DFT results

Formula, System, Method, Remark, Result
H-Si(110) surface with each top Si atom singly terminated, "etch step (*Si)(*SiH)2Si(OH) + H2O(g) + H2O(g) → (*SiH)2Si(OH)2 + *SiH + H2O(g) (H2O breaking the Si-Si back bond, with a second H2O as the proton's relay), 1.25 nm² cell", HSE06-D3(BJ)//r2SCAN+rVV10, r2SCAN+rVV10 missed its lab check on barriers; a higher saddle may lie on the way, activation barrier relative to the adsorbed reactants 1.72 eV; E(TS) − E(separated reactants) 0.95 eV; activation energy of the reverse reaction starting from the adsorbed products 1.72 eV
β-Si₃N₄(0001) surface with 6.0 NH₂/nm² and 6.0 NH/nm², "reaction N-H* + MoCl5 → N-MoCl4* + HCl (first ligand exchange), 1.50 nm² cell", rev-vdW-DF2//r2SCAN+rVV10, r2SCAN+rVV10 missed its lab check on barriers; a lower path may exist, activation barrier relative to the adsorbed state 0.48 eV; apparent activation energy (TS relative to the separated reactants) -0.83 eV; reverse barrier from an intermediate 0.23 eV
α-cristobalite SiO2(101) with 4.9 single silanols per nm², "reaction O-H* + AlMe2(OiPr) → O-AlMe(OiPr)* + CH4 (first ligand exchange), 1.63 nm² cell", ωB97M-V//r2SCAN+rVV10, r2SCAN+rVV10 missed its lab check on barriers, activation barrier relative to the adsorbed state 0.68 eV; apparent activation energy (TS relative to the separated reactants) -0.90 eV; reverse reaction barrier relative to the adsorbed product state 2.40 eV
clean Si(001)-(2×1) with its surface layer replaced by Ge, "reaction PH3(g) → PH2* + H* (dissociative adsorption) at the two atoms of one dimer (bare Ge and bare Ge), 2.36 nm² cell", rev-vdW-DF2//r2SCAN+rVV10, r2SCAN+rVV10 missed its lab check on barriers, activation barrier relative to the adsorbed state 0.91 eV; apparent activation energy (TS relative to the separated reactants) 0.02 eV; reverse barrier 1.31 eV